{"formula": "La0.56Ti0.44Ox glass", "xc": "r²SCAN with HSE06's shift", "remark": "a learned potential made the glass", "calculated Eg (Tauc) [eV]": 4.54, "index of refraction at 633 nm": 2.129}
{"formula": "Ti0.52Hf0.36Al0.12Ox glass", "xc": "r²SCAN with HSE06's shift", "remark": "a learned potential made the glass", "calculated Eg (Tauc) [eV]": 4.13, "index of refraction at 633 nm": 2.204}
{"formula": "Se0.38Te0.33As0.29 glass", "xc": "r²SCAN with HSE06's shift", "remark": "a learned potential made the glass; this method failed a lab check: Tauc gap, between like materials", "calculated Eg (Tauc) [eV]": 1.00}
{"formula": "Se0.53Ge0.33Te0.14 glass", "xc": "r²SCAN with HSE06's shift", "remark": "a learned potential made the glass; this method failed a lab check: Tauc gap, between like materials", "calculated Eg (Tauc) [eV]": 1.28}
{"formula": "hafnium aluminum oxynitride glass (Hf0.71Al0.29O1.129N0.484)", "xc": "r²SCAN with HSE06's shift", "remark": "a learned potential made the glass", "calculated Eg (Tauc) [eV]": 3.84, "index of refraction at 633 nm": 2.221}
{"formula": "hafnium silicon oxynitride glass (Hf0.55Si0.45O1.263N0.491)", "xc": "r²SCAN with HSE06's shift", "remark": "a learned potential made the glass", "calculated Eg (Tauc) [eV]": 4.26, "index of refraction at 633 nm": 2.018}
{"formula": "Si0.45Al0.4Ti0.15Ox glass", "xc": "r²SCAN with HSE06's shift", "remark": "a learned potential made the glass", "calculated Eg (Tauc) [eV]": 4.60, "index of refraction at 633 nm": 1.635}
{"formula": "amorphous Hf61Si39 oxynitride with 24% N", "xc": "r²SCAN with HSE06's shift", "remark": "a learned potential made the glass", "calculated Eg (Tauc) [eV]": 4.40, "index of refraction at 633 nm": 2.050}
{"formula": "Sn0.78In0.17Si0.05Ox glass", "xc": "r²SCAN with HSE06's shift", "remark": "a learned potential made the glass", "calculated Eg (Tauc) [eV]": 2.22, "index of refraction at 633 nm": 2.060}
{"formula": "Ge0.45Se0.28Sb0.17Te0.1 glass", "xc": "r²SCAN with HSE06's shift", "remark": "a learned potential made the glass; this method failed a lab check: Tauc gap, between like materials", "calculated Eg (Tauc) [eV]": 0.380}
{"formula": "Ti0.38La0.35Hf0.27Ox glass", "xc": "r²SCAN with HSE06's shift", "remark": "a learned potential made the glass", "calculated Eg (Tauc) [eV]": 4.39, "index of refraction at 633 nm": 2.153}
{"formula": "Te0.75Ge0.14Sb0.11 glass", "xc": "r²SCAN with HSE06's shift", "remark": "a learned potential made the glass; this method failed a lab check: Tauc gap, between like materials", "calculated Eg (Tauc) [eV]": 0.559}